DFT results

Formula, Symmetry, Method, Optical reflectivity R at 450 nm [%], Optical reflectivity R at 550 nm [%], Optical reflectivity R at 633 nm [%], Optical reflectivity R at 650 nm [%]
MgZr2N3, Pnma, DFT-r2SCAN, 17, 9, 40, 43
GaYBr, P-3m1, r²SCAN+rVV10, 34, 44, 50, 48
ZnPt3Ba4, Pmm2, DFT-r2SCAN, 44, 43, 43, 43
InCu2Mg2, C2/m, DFT-r2SCAN, 70, 62, 60, 61
CaAgAu2, Cmcm, DFT-r2SCAN, 69, 77, 78, 78
Ga3Pt3Y, R-3, DFT-r2SCAN, 50, 51, 55, 55
FeRh2Zn, P4/mmm, DFT-r2SCAN, 61, 59, 54, 54
face-centered cubic Pd, -, DFT-r2SCAN, 70, 70, 73, 74
Al3Zn5Y2, Ibam, DFT-r2SCAN, 52, 52, 52, 53
W3GaAl3Ge2, C2, DFT-r2SCAN, 42, 44, 46, 46
GaMgBa, Pnma, DFT-r2SCAN, 55, 50, 52, 51
Y4PS3, Cmmm, DFT-r2SCAN, 8, 43, 76, 79
GaTaMn2, P4/mmm, DFT-r2SCAN, 52, 50, 49, 50
AlIr2Sr2Si, P4mm, DFT-r2SCAN, 34, 46, 48, 49
Fe2LaGe2, I4/mmm, DFT-r2SCAN, 42, 47, 45, 46
Pt9Sc2Y, P4/mmm, DFT-r2SCAN, 64, 61, 53, 52
Ta2BP, P63/mmc, DFT-r2SCAN, 45, 45, 50, 51
LaSi3, Cmcm, DFT-r2SCAN, 52, 57, 57, 58
omega-Al7Cu2Rh, -, DFT-r2SCAN, 66, 63, 61, 61
Li12Mg3Si4, I-43d, DFT-r2SCAN, 48, 52, 52, 50
Sn4Zn3RhSr2, P-4m2, DFT-r2SCAN, 50, 58, 51, 51
SnAuAg2, I-4m2, DFT-r2SCAN, 68, 65, 68, 68
Fe2MoV, P4/mmm, DFT-r2SCAN, 53, 51, 58, 59
CuFeHfSc, P4mm, DFT-r2SCAN, 44, 45, 46, 47
Sn3InSc2, I41/amd, DFT-r2SCAN, 57, 59, 59, 60
Zn7PdCa2, P-4m2, DFT-r2SCAN, 68, 80, 84, 84
AlRu2Sc8, Imm2, DFT-r2SCAN, 51, 52, 52, 52
SnNi2Ce2, Immm, DFT-r2SCAN, 53, 53, 55, 55
Ga2ZnPdSr, I-4m2, DFT-r2SCAN, 55, 63, 62, 63
Rh5HfGe, P4/mmm, DFT-r2SCAN, 59, 51, 55, 57
Au2CaBaP2, P-3m1, DFT-r2SCAN, 40, 42, 39, 39
Sn3CaBa, P42/mmc, DFT-r2SCAN, 48, 50, 49, 50